DFT results

- RuNb5 (space group Cmmm): OFR2 average DOS within approximately ±0.4 eV of the Fermi level 0.849 states/eV per atom
- enargite-type Cu3SbS4, magnesium substituting for copper (Mg_Cu) (site 1 of 2), 1/12 substitution: HISS average DOS within approximately ±0.4 eV of the Fermi level 0.105 states/eV per atom
- LaI2 (space group Cm): rVV10 average DOS within approximately ±0.4 eV of the Fermi level 0.859 states/eV per atom
- AlAg4Mg3 (space group R-3m), neutral magnesium antisite on the aluminum site (Mg_Al), periodic cell with 32 atoms: optPBE-vdW average DOS within approximately ±0.4 eV of the Fermi level 0.274 states/eV per atom
- A7 Sb: v2-sregTM average DOS within approximately ±0.4 eV of the Fermi level 0.186 states/eV per atom
- Y-124 (Cu4YBa2O8), lithium substituting for copper (Li_Cu) (site 1 of 2), 25% Li doping: AM05 average DOS within approximately ±0.4 eV of the Fermi level 0.614 states/eV per atom
- BiY2O2 (space group I4/mmm), nitrogen substituting for oxygen (N_O), 1/10 substitution: DFT (LDA) (remark: doubtful) average DOS within approximately ±0.4 eV of the Fermi level 0.147 states/eV per atom
- Hf2ZrTaS8 (space group P2/m), Bi substituting for Hf (site 1 of 2), 1 in 4: HSE06+D3(BJ) average DOS within approximately ±0.4 eV of the Fermi level 0.238 states/eV per atom
- B2 RhMn, neutral rhodium vacancy (V_Rh), periodic cell with 32 atoms: BEEF-vdW average DOS within approximately ±0.4 eV of the Fermi level 0.843 states/eV per atom, electron spin polarization in an energy window around E_F 59.48 %, total magnetization of the cell 63.71 μ_B, largest atomic spin magnetic moment 3.512 μ_B
- Mg4Co (space group C2/c), Mn substituting for Co, 1 in 6: MS-PBEl average DOS within approximately ±0.4 eV of the Fermi level 0.456 states/eV per atom, electron spin polarization in an energy window around E_F -23.59 %, total magnetization of the cell 9.487 μ_B, largest atomic spin magnetic moment 3.612 μ_B
- AgPd4 (space group R-3m): DFT-PBEsol average DOS within approximately ±0.4 eV of the Fermi level 1.406 states/eV per atom
- AgSr2GeSi2 (space group Fmmm), aluminum substituting for silicon (Al_Si), 1/8 substitution: HISS average DOS within approximately ±0.4 eV of the Fermi level 0.173 states/eV per atom